Calculated properties

* a-In–Ga–Zn–O with cation ratio In:Ga:Zn = 3:1:1, Ga atom (with a share of the trapped electrons; neighbours O at 1.90, 1.91, 2.09 and 2.21 Å; nearest metal In at 2.65 Å; 1.59 Å from the defect) at an O vacancy (charge 0; the missing O was bonded to 1 In and 2 Ga; nearest metals In at 1.5 Å, Ga at 1.6 Å, Ga at 2.4 Å, Zn at 2.7 Å and In at 3.4 Å): HSE06 on r²SCAN geometries (remark: such values missed their lab check; a learned potential made the glass) ⁷¹Ga C_Q 20.2 MHz, electric field gradient asymmetry parameter 0.21
* a-In–Ga–Zn–O with cation ratio In:Ga:Zn = 2:1:2, Ga atom (bonded to 5 O; to 4 O without the defect; 3.13 Å from the defect) at interstitial H (charge +1; as a hydroxyl; nearest metals Zn at 2.4 Å, Zn at 2.5 Å, Zn at 2.5 Å, In at 2.6 Å and In at 3.0 Å): HSE06 on r²SCAN geometries (remark: such values missed their lab check; a learned potential made the glass; includes a lasting rearrangement of the glass) ⁷¹Ga C_Q -23.0 MHz
* amorphous In-Ga mixed oxide with a molar In-to-Ga ratio of 2:1, Ga atom (bonded to 5 O; 2.82 Å from the defect) at interstitial H (charge -1; as a hydroxyl; nearest metals Ga at 2.5 Å, In at 2.6 Å, In at 2.7 Å, Ga at 2.8 Å and In at 3.5 Å): LAK on r²SCAN geometries (remark: such values missed their lab check; a learned potential made the glass; it may ionize in a larger cell; metals trap two of the electrons, and in HSE06 such forms are almost never as stable as charge +1; the sign means little, as η is near 1) ⁷¹Ga C_Q 14.2 MHz
* amorphous In-Ga oxide (In:Ga = 1:1), Ga atom (neighbours O at 1.82, 1.83 and 1.84 Å; H at 1.64 Å; nearest metal In at 2.97 Å; 1.64 Å from the defect) at an O vacancy holding one H (charge -1; as H on metal; the missing O was bonded to 1 In and 3 Ga; nearest metals In at 1.5 Å, Ga at 1.7 Å, Ga at 2.1 Å, Ga at 2.7 Å and Ga at 3.0 Å): r²SCAN (remark: such values missed their lab check; a learned potential made the glass; metals trap two of the electrons, and in HSE06 such forms are almost never as stable as charge +1; includes a lasting rearrangement of the glass) ⁷¹Ga C_Q 29.9 MHz, electric field gradient asymmetry parameter 0.37
* amorphous In-Ga mixed oxide with a molar In-to-Ga ratio of 1:5, Ga atom (bonded to 5 O; 3.90 Å from the defect) at interstitial H (charge -1; as a hydroxyl; nearest metals Ga at 2.2 Å, Ga at 2.4 Å, In at 2.7 Å, In at 3.0 Å and Ga at 3.2 Å): LAK on r²SCAN geometries (remark: such values missed their lab check; a learned potential made the glass; metals trap two of the electrons, and in HSE06 such forms are almost never as stable as charge +1; includes a lasting rearrangement of the glass) ⁷¹Ga C_Q -29.1 MHz
* a-In–Ga–Zn–O with cation ratio In:Ga:Zn = 2:3:1, Ga atom (bonded to 5 O at 1.83 to 2.04 Å), sample 5, generated by quenching, no defect introduced: r²SCAN with semicore states (remark: such values missed their lab check; a learned potential made the glass) ⁷¹Ga C_Q -14.1 MHz
* amorphous Ga-Zn mixed oxide with a molar Ga-to-Zn ratio of 1:1, Ga atom (bonded to 4 O at 1.82 to 1.91 Å) (the lower in coupling of 2 such), sample 3, generated by quenching, no defect introduced: LAK on r²SCAN geometries (remark: such values missed their lab check; a learned potential made the glass) ⁷¹Ga C_Q 16.2 MHz
* amorphous Ga-Zn mixed oxide with a molar Ga-to-Zn ratio of 2:1, Ga atom (with a share of the trapped electrons; neighbours O at 1.88, 1.93 and 1.98 Å; H at 2.05 Å; nearest metal Ga at 2.42 Å; 1.47 Å from the defect) at an O vacancy holding one H (charge -1; as H on metal; the missing O was bonded to 3 Ga; nearest metals Ga at 1.5 Å, Ga at 1.7 Å, Ga at 2.1 Å, Zn at 3.6 Å and Ga at 3.6 Å): LAK on r²SCAN geometries (remark: such values missed their lab check; a learned potential made the glass; metals trap two of the electrons) ⁷¹Ga C_Q -25.7 MHz, electric field gradient asymmetry parameter 0.53